Computed values

Calculations on pristine Cu2O(111) after adsorption of 2.4 HCl/nm² (lateral cell area of 1.24 nm²) with r²SCAN+rVV10 (remark: a rebuilt layer, which a real surface needn't reach; from a provisional projection) yield a baseline mean ICOHP per surviving O–Cu back bond, prior to modification, surface O that goes on to bond 1 added H of -3.26 eV and a mean ICOHP of the intact O–Cu back bonds after modification, for surface O bonded to 1 added H of -2.39 eV.